## interstitial H in amorphous Sn-Zn-O with an Sn/Zn atomic ratio of 1/2, model 6 (154 atoms/cell), Fermi level at E$_C$, reservoir ½H$_2$
HSE06 hybrid DFT results
remark: a learned potential made the glass; the activation energy is too high, to judge by measurements on In-Ga-Zn oxides
combined formation (lowest) and long-range migration energy, E$_f$ + E$_b$, in the +1 charge state: 0.33 eV

## interstitial hydrogen in amorphous indium gallium zinc oxide (In:Ga:Zn = 4:1:1), model 3 (174 atoms/cell), Fermi level at E$_C$, reservoir ½H$_2$
r2SCAN meta-GGA results
remark: a learned potential made the glass; the activation energy is too high, to judge by measurements
combined formation (lowest) and long-range migration energy, E$_f$ + E$_b$, in the +1 charge state: -0.19 eV

## interstitial hydrogen in amorphous indium gallium zinc oxide (In:Ga:Zn = 5:1:6), model 1 (162 atoms/cell), Fermi level at E$_C$, reservoir ½H$_2$
r2SCAN meta-GGA results
remark: a learned potential made the glass; the activation energy is too high, to judge by measurements
combined formation (lowest) and long-range migration energy, E$_f$ + E$_b$, in the +1 charge state: -0.30 eV

## interstitial H in amorphous In-Hf-O with an In/Hf atomic ratio of 5/1, model 6 (155 atoms/cell), Fermi level at E$_C$, reservoir ½H$_2$
r2SCAN meta-GGA results
remark: a learned potential made the glass; the activation energy is too high, to judge by measurements on In-Ga-Zn oxides
combined formation (lowest) and long-range migration energy, E$_f$ + E$_b$, in the +1 charge state: 0.16 eV

## interstitial H in amorphous Ga-Zn-O with an Ga/Zn atomic ratio of 1/2, model 3 (156 atoms/cell), Fermi level at E$_C$, reservoir ½H$_2$
HSE06 (relaxed in HSE06) results
remark: a learned potential made the glass; the activation energy is too high, to judge by measurements
combined formation (lowest) and long-range migration energy, E$_f$ + E$_b$, in the +1 charge state: 0.67 eV